DFT results

1. monoclinic Al3 As2 Sb1 (space group Cm, monoclinic): PBEsol+D3(BJ) (remark: doubtful: it includes the strain energy of another functional's geometry) ΔHf -0.2 eV/atom
2. MoReSe4 (space group P-6m2): r²SCAN (remark: doubtful: it includes the strain energy of another functional's geometry) ΔHf -0.4 eV/atom
3. monoclinic ZrO2 (space group P2_1/c, monoclinic): DFT-LDA (remark: doubtful: it includes the strain energy of another functional's geometry) ΔHf -3.9 eV/atom; vs measured: formation enthalpy = -261.5 kcal/mol (monoclinic, 298 K)
4. parascandolaite (KMgF3): GGA-PBE ΔHf -3.2 eV/atom